Computed values

Compound & Symmetry & Functional & Remark & Electron effective mass [m_e] \\
\hline
ordered Cs0.5Rb0.5I & R-3m, No. 166 & revPBE & - & 0.35 \\
ordered MgS0.25Se0.25Te0.5 & Pmm2, No. 25 & DFT (PBEsol) & - & 0.22 \\
TiSn2SiO8 & P3m1, No. 156 & DFT (PBE) & - & 0.68 \\
ordered Al0.2In0.2Sc0.6N & Imm2, No. 44 & DFT (PBEsol) & doubtful & 0.39 \\
Ga3Al2Sb5 & Imm2 & DFT (PBE) & doubtful: the gap is so narrow that the bands may be inverted & 0.02 \\
Na3OBr & Pm-3m & DFT (PBE) & - & 0.30 \\
In2PBr & Pmn21, No. 31 & DFT (PBEsol) & - & 0.36 \\
CsRbAu2Se2 & Amm2 & DFT (PBE) & - & 0.52 \\